Simulation summary

When the reaction C4H9S* → C4H8 + SH* at a full inhibitor layer of butanethiol (bound by BuSH + NH2* → C4H9S* + NH3; 3.4 per nm²) on 2×1 reconstruction of Si(100) with one NH2 and one H coadsorbed on each dimer and NH2 at the same end of every dimer in a row (in-plane cell area 1.18 nm²) is calculated with r2SCAN+rVV10, the d(H–S) of the new bond in the product is 1.36 Å.